Formula; System; Functional; Remark; Segregation energy from a substitutional site in bulk WSi2 (negative if bound) [eV]
P substituting for W at the tetragonal WSi2(110)/N-terminated TiN(111) coincidence interface; solute occupying the most open W site, one per 0.71 nm², surface cells matched 4:9, rotated by 0.2°, TiN strained 1.2% and 0.4%; DFT (r2SCAN); "not checked against measurements; an idealized interface, with no sites tried inside the TiN"; -1.63
Ni on the W site at the (114)[1-10] symmetric tilt grain boundary in C11b WSi2; W substitutional site, 0.2 Å off the boundary plane, 1 solute/0.82 nm²; DFT (r2SCAN); not checked against measurements; -1.20